r2SCAN+rVV10 with HSE06 band edges run on Al(111) [Fm-3m]/Si(111) [Fd-3m] (remark: this method failed a lab check: a barrier's change between two metals on one substrate) finished: n-type SBH = 0.501 eV, p-type SBH = 0.615 eV; vs observed: Al on Si: Schottky barrier for electrons = 0.7 eV (n-type, evaporated Al contact, approximate), Schottky barrier for holes = 0.58 eV (p-type, typical value)
r²SCAN run on FeMn3Si4 (R3, No. 146) finished: E_f = -0.32 eV atom⁻¹
r2SCAN+rVV10 with HSE06 band edges run on ScPtSb(110) [F-43m]/Si(100) [Fd-3m], coincidence cell 3 finished: hole barrier from ScPtSb into Si = 0.669 eV, electron barrier from Si into ScPtSb = 0.331 eV
a dielectric-dependent hybrid with spin–orbit coupling run on interface of β-Al0.25In0.5Ga1.25O3 with β-(AlxGa1−x)2O3 (x = 0.625), pseudomorphic on β-Ga2O3(010) finished: electron barrier from β-Al0.25In0.5Ga1.25O3 into β-Al1.25Ga0.75O3 = 1.57 eV, calculated E_g(β-Al0.25In0.5Ga1.25O3) = 4.58 eV, calculated E_g(β-Al1.25Ga0.75O3) = 6.37 eV
r2SCAN+rVV10 run on Sc2C(0001) [P-3m1]/AgAlSe2(101) [I-42d] finished: shortest nearest-neighbour distance across the interface = 2.72 Å, interface dipole = -0.240 eV
r2SCAN+rVV10 with HSE06 band edges run on vertical MgI2/MoSTe heterostructure of monolayers finished: electron barrier from MoSTe into MgI2 = 0.728 eV
HSE06 with spin–orbit coupling run on In0.1875Al0.125Ga0.6875As/Al0.25Ga0.75As0.625P0.375 on GaAs(001) finished: electron barrier from In0.1875Al0.125Ga0.6875As into Al0.25Ga0.75As0.625P0.375 = 0.353 eV, hole barrier from In0.1875Al0.125Ga0.6875As into Al0.25Ga0.75As0.625P0.375 = 0.265 eV, calculated E_g(In0.1875Al0.125Ga0.6875As) = 1.23 eV, calculated E_g(Al0.25Ga0.75As0.625P0.375) = 1.85 eV
r2SCAN+rVV10 run on Co2B(110) [I4/mcm]/La2BiO2(101) [I4/mmm] finished: work of separation (WoS) = 2.42 J m⁻², shortest nearest-neighbour distance across the interface = 2.06 Å, work function of Co2B minus that of La2BiO2 = 1.39 eV
r2SCAN+rVV10 run on Pm-3m SrTiO3(110) on P-43m Cu3VSe4(110), fit 2 finished: work of separation (WoS) = 0.830 J m⁻², shortest nearest-neighbour distance across the interface = 1.90 Å, interface dipole = -0.220 eV
r2SCAN+rVV10 run on CaTiO3(001) [Pnma]/LaFeO3(100) [Pnma] finished: work of separation (WoS) = 2.66 J m⁻², shortest nearest-neighbour distance across the interface = 1.95 Å, interface dipole = -0.291 eV
r2SCAN+rVV10 with HSE06 band edges run on vertical PtSeS/HgI2 heterostructure of monolayers finished: electron barrier from HgI2 into PtSeS = -0.672 eV
r2SCAN+rVV10 with HSE06 band edges run on MgTe2(100) [Pa-3]/TaON(100) [P21/c] finished: hole barrier from MgTe2 into TaON = 2.16 eV, electron barrier from TaON into MgTe2 = 0.825 eV
r2SCAN+rVV10 run on Fm-3m Al(111) on Pa-3 MgTe2(100), fit 2 finished: shortest nearest-neighbour distance across the interface = 2.69 Å, interface dipole = -1.13 eV
a dielectric-dependent hybrid with spin–orbit coupling run on interface of SrZrO3 with PbHfO3, pseudomorphic on SrZrO3(001) finished: hole barrier from SrZrO3 into PbHfO3 = -1.29 eV, calculated E_g(SrZrO3) = 5.93 eV, calculated E_g(PbHfO3) = 3.50 eV
r2SCAN+rVV10 with HSE06 band edges run on Pca21 HfO2(110) on P-3m1 Ba3MgNb2O9(11-20) finished: hole barrier from HfO2 into Ba3MgNb2O9 = -0.592 eV, electron barrier from Ba3MgNb2O9 into HfO2 = 1.19 eV
r2SCAN+rVV10 run on Nb5B6(010) [Cmmm]/WC(10-10) [P-6m2] finished: work of separation (WoS) = 5.27 J m⁻², shortest nearest-neighbour distance across the interface = 2.03 Å, work function of Nb5B6 minus that of WC = -1.36 eV